{"compound": "YTaPt6", "space_group": "P4/mmm", "method": "r2SCAN meta-GGA", "states at the Fermi level [per eV per atom]": 0.13}
{"compound": "orthorhombic Al4As2O9", "space_group": "Pbam", "method": "r2SCAN meta-GGA", "elastic constant (C11) [GPa]": 179, "elastic constant (C12) [GPa]": 85.1, "elastic constant (C13) [GPa]": 69.1, "elastic constant (C22) [GPa]": 185, "elastic constant (C23) [GPa]": 76.0, "elastic constant (C33) [GPa]": 303}
{"compound": "tetragonal BiZnO2F", "space_group": "P4mm", "method": "r2SCAN meta-GGA", "elastic constant (C11) [GPa]": 154, "elastic constant (C12) [GPa]": 102, "elastic constant (C13) [GPa]": 37.7, "elastic constant (C33) [GPa]": 66.5, "elastic constant (C44) [GPa]": 16.6, "elastic constant (C66) [GPa]": 85.0}
{"compound": "OsBr6Cl2", "space_group": "P21/c", "method": "HSE06 hybrid DFT", "calculated band gap [eV]": 1.28}
{"compound": "NaZn(OH)3·3H2O", "space_group": "P-1", "method": "r2SCAN+rVV10", "electron density of states mass [m_e]": 0.51, "effective density of conduction states at 300 K [per cm³]": 9.2e+18, "distance to the next conduction band [eV]": 1.35, "hole mass [m_e]": 5.4, "hole density of states mass [m_e]": 5.5, "effective density of valence states at 300 K [per cm³]": 3.2e+20}
{"compound": "cubic MgHfAu2", "space_group": "Fm-3m", "method": "r2SCAN meta-GGA", "mean Bader basin volume (Mg) [Å³]": 5.7, "mean Bader basin volume (Hf) [Å³]": 13.8, "mean Bader basin volume (Au) [Å³]": 27.0}
{"compound": "cubic LuRu", "space_group": "Pm-3m", "method": "r2SCAN meta-GGA", "unscreened plasma energy of free electrons [eV]": 7.31, "lowest plasmon [eV]": 12.01, "sunlight absorbed by an opaque piece [%]": 39, "daylight through a 10 nm film [%]": 40, "mean interband ε2 from 800 to 2500 nm": 6.8}
{"compound": "orthorhombic Ba2MgSnS5", "space_group": "Cmc2_1", "method": "r2SCAN+rVV10", "elastic constant (C11) [GPa]": 93.2, "elastic constant (C12) [GPa]": 29.1, "elastic constant (C13) [GPa]": 29.7, "elastic constant (C22) [GPa]": 47.2, "elastic constant (C23) [GPa]": 31.8, "elastic constant (C33) [GPa]": 69.7}
{"compound": "tetragonal Ca5Zn2Ga", "space_group": "I4/mcm", "method": "r2SCAN meta-GGA", "plasma frequency [eV]": 2.84, "rms Fermi velocity [×10⁵ m/s]": 4.06, "resistivity times mean free path [×10⁻¹⁶ Ω m²]": 26.2, "lowest plasma frequency [eV]": 2.10, "highest plasma frequency [eV]": 3.15, "resistivity times mean free path along best axis [×10⁻¹⁶ Ω m²]": 21.9}
{"compound": "rhombohedral Y6AtO12", "space_group": "R-3", "method": "r2SCAN meta-GGA", "electrons per atom (filled shells, Y 4d)": 1.2, "band centre from the Fermi level (filled shells, Y 4d) [eV]": -2.96, "electrons per atom (filled shells, At 6p)": 1.8, "band centre from the Fermi level (filled shells, At 6p) [eV]": -6.21, "electrons per atom (filled shells, O 2p)": 4.9, "band centre from the Fermi level (filled shells, O 2p) [eV]": -2.55}
{"compound": "rhombohedral Y3Ni8Pt", "space_group": "R3m", "method": "r2SCAN meta-GGA", "site moments (Pt) [μB]": 0.05}
{"compound": "C12H8O2", "space_group": "P21/c", "method": "r2SCAN+rVV10", "elastic constant (C46) [GPa]": 1.9}
{"compound": "rhombohedral SrCa8Bi6", "space_group": "R-3", "method": "r2SCAN+rVV10", "hole mass (in the ab plane) [m_e]": 1.6, "hole mass (along c) [m_e]": 0.16}
{"compound": "tetragonal Ni2Ir", "space_group": "I4/mmm", "method": "r2SCAN meta-GGA", "reflectance (450 nm) [%]": 69, "reflectance (550 nm) [%]": 69, "reflectance (633 nm) [%]": 72, "reflectance (650 nm) [%]": 73}
{"compound": "K2NiF4-type Sr2SnO4", "space_group": "I4/mmm", "method": "r2SCAN shifted to the HSE06 gap", "refractive index at long wavelengths": 1.85, "electronic permittivity": 3.44, "refractive index at 589 nm": 1.88, "birefringence at long wavelengths": 0.029, "birefringence at 589 nm": 0.030, "Abbe number": 41}
{"compound": "trigonal CaPbCr2O8", "space_group": "P-3m1", "method": "r2SCAN meta-GGA", "formation energy [eV/atom]": -2.09}